Computed values

antipolar orthorhombic (Pbca) ZrO2 with Ge on 6.25% of the cation sites, with the dopants filling adjacent cation planes in turn, normal to the polar phase's b axis (stress-free, Zr30Ge2O64 cell) was studied in r2SCAN (remark: not checked against measurements), where its total energy relative to the ferroelectric orthorhombic phase (Pca21) equals 19.8 meV per formula unit.
Within r²SCAN+rVV10, non-polar orthorhombic (Pbcn) HfO2 with Ce on 12.5% of the cation sites, with the dopants filling adjacent cation planes in turn, normal to the polar phase's a axis (stress-free, Hf28Ce4O64 cell) (remark: not checked against measurements) is found to have a total energy relative to the ferroelectric orthorhombic phase (Pca21) of 73.8 meV per formula unit.
Within PBEsol, tetragonal (P42/nmc) HfO2 with Y on 12.5% of the cation sites and Ta on 12.5% of the cation sites (stress-free, one quasi-random Hf24Y4Ta4O64 cell) (remark: the same calculation in r2SCAN+rVV10 missed its lab check) is found to have a total energy relative to the ferroelectric orthorhombic phase (Pca21) of 20.2 meV per formula unit.
zirconium-substituted tetragonal HfO$_{2}$ (P42/nmc) with a cation doping level of 25% and sequential dopant filling of adjacent cation layers parallel to (100) of the ferroelectric phase (stress-free, Hf24Zr8O64 cell) was studied in HSE06 on r²SCAN+rVV10 geometries (remark: the same calculation in r2SCAN+rVV10 missed its lab check), where its total energy relative to the ferroelectric orthorhombic phase (Pca21) equals 65.5 meV per formula unit.
tetragonal (P42/nmc) Hf0.5Zr0.5O2 with Sr on 9.38% of the cation sites and compensating vacancies on 4.69% of the O sites (stress-free, one quasi-random Zr15Hf14Sr3O61 cell) was studied in r2SCAN (remark: the same calculation in r2SCAN+rVV10 missed its lab check; the tetragonal cell is distorted, and is tetragonal only on average; nearer to cubic than to tetragonal), where its total energy relative to the ferroelectric orthorhombic phase (Pca21) equals -39.8 meV per formula unit.
Within r2SCAN, Co-doped antipolar orthorhombic Pbca HfO$_{2}$ with 3.12% Co on the cation sites and 1.56% charge-compensating O vacancies on the O sites (stress-free, one quasi-random Hf31CoO63 cell) (remark: not checked against measurements) is found to have a total energy relative to the ferroelectric orthorhombic phase (Pca21) of -12.9 meV per formula unit.
Within r²SCAN+rVV10, monoclinic ZrO$_{2}$ of space group P21/c doped with Al (6.25% of cation sites) and Ce (3.12% of cation sites), compensated by vacancies on 1.56% of O sites (stress-free, one quasi-random Zr29Al2CeO63 cell) (remark: not checked against measurements) is found to have a total energy relative to the ferroelectric orthorhombic phase (Pca21) of -24.2 meV per formula unit.
Within PBEsol, cerium-doped Hf$_{0.5}$Zr$_{0.5}$O$_{2}$, antipolar orthorhombic phase (Pbca), dopant concentration 12.5% of cation sites (stress-free, one quasi-random Hf14Zr14Ce4O64 cell) (remark: not checked against measurements) is found to have a total energy relative to the ferroelectric orthorhombic phase (Pca21) of -4.2 meV per formula unit.
antipolar orthorhombic (Pbca) ZrO2 with Mg on 9.38% of the cation sites and compensating vacancies on 4.69% of the O sites (stress-free, one quasi-random Zr29Mg3O61 cell) was studied in r2SCAN (remark: not checked against measurements; a more distorted form of the stress-free polar phase is lower), where its total energy relative to the ferroelectric orthorhombic phase (Pca21) equals -13.9 meV per formula unit.
tetragonal (P42/nmc) Hf0.5Zr0.5O2 with Gd on 3.12% of the cation sites, Sc on 3.12% of the cation sites and compensating vacancies on 1.56% of the O sites (stress-free, one quasi-random Hf15Zr15GdScO63 cell) was studied in r2SCAN (remark: the same calculation in r2SCAN+rVV10 missed its lab check; the tetragonal cell has distorted in this method), where its total energy relative to the ferroelectric orthorhombic phase (Pca21) equals 21.8 meV per formula unit.
Within r2SCAN, HfO$_{2}$ in the tetragonal P42/nmc phase with 6.25% yttrium and 6.25% tantalum substitution on the cation sublattice (stress-free, one quasi-random Hf28Y2Ta2O64 cell) (remark: the same calculation in r2SCAN+rVV10 missed its lab check; the tetragonal cell is distorted, and is tetragonal only on average) is found to have a total energy relative to the ferroelectric orthorhombic phase (Pca21) of 55.8 meV per formula unit.
non-polar orthorhombic (Pbcn) HfO2 with uncompensated vacancies on 3.12% of the O sites (stress-free, Hf32O62 cell) was studied in r2SCAN (remark: not checked against measurements), where its total energy relative to the ferroelectric orthorhombic phase (Pca21) equals 50.7 meV per formula unit.
Within LDA, Sc,F-codoped monoclinic ZrO$_{2}$ (P21/c) with Sc on 12.5% of cation sites and F on 6.25% of anion sites (stress-free, one quasi-random Zr28Sc4O60F4 cell) (remark: not checked against measurements) is found to have a total energy relative to the ferroelectric orthorhombic phase (Pca21) of -37.5 meV per formula unit.
antipolar orthorhombic (Pbca) HfO2 with Al on 6.25% of the cation sites and compensating vacancies on 1.56% of the O sites, with the dopants filling adjacent cation planes in turn, normal to the polar phase's b axis (stress-free, Hf30Al2O63 cell) was studied in LDA (remark: not checked against measurements), where its total energy relative to the ferroelectric orthorhombic phase (Pca21) equals -7.5 meV per formula unit.
non-polar orthorhombic (Pbcn) Hf0.5Zr0.5O2 with Ti on 3.12% of the cation sites (stress-free, one quasi-random Zr16Hf15TiO64 cell) was studied in r²SCAN+rVV10 (remark: not checked against measurements), where its total energy relative to the ferroelectric orthorhombic phase (Pca21) equals 78.3 meV per formula unit.
antipolar orthorhombic (Pbca) Hf0.5Zr0.5O2 with Gd on 12.5% of the cation sites, Si on 6.25% of the cation sites and compensating vacancies on 3.12% of the O sites (stress-free, one quasi-random Hf13Zr13Gd4Si2O62 cell) was studied in r2SCAN (remark: not checked against measurements; a more distorted form of the stress-free polar phase is lower), where its total energy relative to the ferroelectric orthorhombic phase (Pca21) equals 13.5 meV per formula unit.
Within r2SCAN, Pbcn-phase HfO$_{2}$ with La and Nb substituting 3.12% and 3.12% of the cations, respectively (stress-free, one quasi-random Hf30LaNbO64 cell) (remark: not checked against measurements) is found to have a total energy relative to the ferroelectric orthorhombic phase (Pca21) of 12.2 meV per formula unit.
monoclinic (P21/c) ZrO2 with In on 12.5% of the cation sites and Ta on 12.5% of the cation sites (stress-free, one quasi-random Zr24In4Ta4O64 cell) was studied in PBEsol (remark: not checked against measurements), where its total energy relative to the ferroelectric orthorhombic phase (Pca21) equals -40.9 meV per formula unit.
antipolar orthorhombic (Pbca) Hf0.5Zr0.5O2 with Mo on 12.5% of the cation sites and compensating vacancies on 6.25% of the cation sites (stress-free, one quasi-random Zr14Hf12Mo4O64 cell) was studied in HSE06 on r²SCAN+rVV10 geometries (remark: not checked against measurements), where its total energy relative to the ferroelectric orthorhombic phase (Pca21) equals 38.6 meV per formula unit.
monoclinic (P21/c) ZrO2 with Bi on 6.25% of the cation sites and compensating vacancies on 1.56% of the O sites (stress-free, one quasi-random Zr30Bi2O63 cell) was studied in r2SCAN (remark: not checked against measurements), where its total energy relative to the ferroelectric orthorhombic phase (Pca21) equals -30.9 meV per formula unit.
La,F-codoped monoclinic HfO$_{2}$ (P21/c) with La on 6.25% of cation sites and F on 3.12% of anion sites (stress-free, one quasi-random Hf30La2O62F2 cell) was studied in LDA (remark: not checked against measurements), where its total energy relative to the ferroelectric orthorhombic phase (Pca21) equals -28.0 meV per formula unit.
monoclinic Hf$_{0.5}$Zr$_{0.5}$O$_{2}$ of space group P21/c doped with Al (6.25% of cation sites) and Ge (3.12% of cation sites), compensated by vacancies on 1.56% of O sites (stress-free, one quasi-random Zr15Hf14Al2GeO63 cell) was studied in LDA (remark: not checked against measurements), where its total energy relative to the ferroelectric orthorhombic phase (Pca21) equals -27.9 meV per formula unit.
Within HSE06 on r²SCAN+rVV10 geometries, the antipolar Pbca phase of HfO$_{2}$ with Lu and Ta substituted on 3.12% and 3.12% of the cation sites, respectively (stress-free, one quasi-random Hf30LuTaO64 cell) (remark: not checked against measurements) is found to have a total energy relative to the ferroelectric orthorhombic phase (Pca21) of -13.4 meV per formula unit.
Within LDA, monoclinic (P21/c) HfO2 with Al on 12.5% of the cation sites and compensating vacancies on 3.12% of the O sites, with the dopants filling adjacent cation planes in turn, normal to the polar phase's b axis (stress-free, Hf28Al4O62 cell) (remark: not checked against measurements) is found to have a total energy relative to the ferroelectric orthorhombic phase (Pca21) of -45.2 meV per formula unit.
Within PBEsol, antipolar orthorhombic (Pbca) ZrO2 with La on 3.12% of the cation sites and Nb on 3.12% of the cation sites (stress-free, one quasi-random Zr30LaNbO64 cell) (remark: not checked against measurements) is found to have a total energy relative to the ferroelectric orthorhombic phase (Pca21) of -11.5 meV per formula unit.
Within r²SCAN+rVV10, t-phase (P42/nmc) HfO$_{2}$ with Zr dopants on 50% of cation sites filling adjacent cation planes in turn, planes normal to c in the polar phase (stress-free, Hf16Zr16O64 cell) (remark: this method missed its lab check) is found to have a total energy relative to the ferroelectric orthorhombic phase (Pca21) of 53.9 meV per formula unit.
Yb-doped m-Hf$_{0.5}$Zr$_{0.5}$O$_{2}$ (P21/c), 6.25 cat% Yb, with 1.56% compensating O vacancies (stress-free, one quasi-random Hf15Zr15Yb2O63 cell) was studied in r²SCAN+rVV10 (remark: not checked against measurements), where its total energy relative to the ferroelectric orthorhombic phase (Pca21) equals -31.0 meV per formula unit.
Within HSE06 on r²SCAN+rVV10 geometries, tetragonal (P42/nmc) Hf0.5Zr0.5O2 with Lu on 12.5% of the cation sites and Ta on 12.5% of the cation sites (stress-free, one quasi-random Hf12Zr12Lu4Ta4O64 cell) (remark: the same calculation in r2SCAN+rVV10 missed its lab check) is found to have a total energy relative to the ferroelectric orthorhombic phase (Pca21) of 17.1 meV per formula unit.
Within r2SCAN, Fe-doped Pbcn HfO$_{2}$ (18.8 cat.% Fe) with compensating O vacancies on 4.69% of O sites (stress-free, one quasi-random Hf26Fe6O61 cell) (remark: not checked against measurements) is found to have a total energy relative to the ferroelectric orthorhombic phase (Pca21) of 5.6 meV per formula unit.
Hf$_{0.75}$Zr$_{0.25}$O$_{2}$, orthorhombic Pbca, antipolar, V_O site fraction 1.56%, uncompensated (stress-free, one quasi-random Hf24Zr8O63 cell) was studied in HSE06 on r²SCAN+rVV10 geometries (remark: not checked against measurements), where its total energy relative to the ferroelectric orthorhombic phase (Pca21) equals -12.6 meV per formula unit.
monoclinic (P21/c) HfO2 with Gd on 3.12% of the cation sites and Nb on 3.12% of the cation sites (stress-free, one quasi-random Hf30GdNbO64 cell) was studied in r²SCAN+rVV10 (remark: not checked against measurements), where its total energy relative to the ferroelectric orthorhombic phase (Pca21) equals -39.0 meV per formula unit.
Within r2SCAN, antipolar orthorhombic (Pbca) HfO2 with Lu on 6.25% of the cation sites and compensating vacancies on 1.56% of the O sites (stress-free, one quasi-random Hf30Lu2O63 cell) (remark: not checked against measurements) is found to have a total energy relative to the ferroelectric orthorhombic phase (Pca21) of -11.9 meV per formula unit.